Simulation summary

[r2SCAN] CdHfNbC (P2/m): volume = 16.6 Å³ per atom
[MACE-MPA-0 (machine-learned potential)] Cu2ZnGaTe4 (Ama2): aggregate shear-wave velocity VS = 1.774 km/s, Debye temperature from elastic constants = 194.4 K
[PET-MAD-S 1.6 (machine-learned potential)] AgAuTl2Te8 (P-1): formation energy = -0.05 eV atom⁻¹
[r2SCAN+rVV10] Sn2In2Te5 (P-3m1), P-3m1 order with 0% unlike pairs: volume = 31.3 Å³ per atom